DFT results

Within r2SCAN with HSE06's shift, P2O5/SrO-doped SiO2 glass (11.7 mol% P2O5 and 11.2 mol% SrO) (remark: a learned potential made the glass) is found to have a computed optical band gap Eg from the Tauc plot of 7.168 eV and a refractive index (633 nm) of 1.505.

Within r2SCAN with HSE06's shift, PbO-TeO2 glass (48 mol% PbO, balance TeO2) (remark: a learned potential made the glass) is found to have a computed optical band gap Eg from the Tauc plot of 3.471 eV and a refractive index (633 nm) of 2.161.

Within r2SCAN with HSE06's shift, Ge44S30Si13Te13 glass (remark: a learned potential made the glass; this method failed a lab check: Tauc gap, between like materials) is found to have a computed optical band gap Eg from the Tauc plot of 0.793 eV.

amorphous B56Ge38Si6 oxide was studied in r2SCAN with HSE06's shift (remark: a learned potential made the glass), where its computed optical band gap Eg from the Tauc plot equals 5.921 eV and its refractive index (633 nm) equals 1.524.

Within r2SCAN with HSE06's shift, Te61Ge34In5 glass (remark: a learned potential made the glass; this method failed a lab check: Tauc gap, between like materials) is found to have a computed optical band gap Eg from the Tauc plot of 0.436 eV.

Within r2SCAN with HSE06's shift, Al2O3-Nb2O5-Ta2O5 glass (25 mol% Nb2O5 and 23 mol% Ta2O5, balance Al2O3) (remark: a learned potential made the glass) is found to have a computed optical band gap Eg from the Tauc plot of 4.354 eV and a refractive index (633 nm) of 1.940.

Within r2SCAN with HSE06's shift, SiO2-Al2O3-SrO glass (33.5 mol% SrO and 19.8 mol% Al2O3, balance SiO2) (remark: a learned potential made the glass) is found to have a computed optical band gap Eg from the Tauc plot of 5.998 eV and a refractive index (633 nm) of 1.595.

Within r2SCAN with HSE06's shift, Si0.52B0.37Mg0.11O1.3N0.27 glass (remark: a learned potential made the glass) is found to have a computed optical band gap Eg from the Tauc plot of 6.037 eV and a refractive index (633 nm) of 1.570.

amorphous Ge15S68Te17 was studied in r2SCAN with HSE06's shift (remark: a learned potential made the glass; this method failed a lab check: Tauc gap, between like materials), where its computed optical band gap Eg from the Tauc plot equals 1.503 eV.

SiO2-SrO glass (31 mol% SrO, balance SiO2) was studied in r2SCAN with HSE06's shift (remark: a learned potential made the glass), where its computed optical band gap Eg from the Tauc plot equals 6.153 eV and its refractive index (633 nm) equals 1.575.

Within r2SCAN with HSE06's shift, SnO2-HfO2 glass (28 mol% HfO2, balance SnO2) (remark: a learned potential made the glass) is found to have a computed optical band gap Eg from the Tauc plot of 3.029 eV and a refractive index (633 nm) of 2.059.

Within r2SCAN with HSE06's shift, Al2O3-SiO2-K2O glass (28.9 mol% Al2O3 and 19.3 mol% K2O, balance SiO2) (remark: a learned potential made the glass) is found to have a computed optical band gap Eg from the Tauc plot of 5.886 eV and a refractive index (633 nm) of 1.502.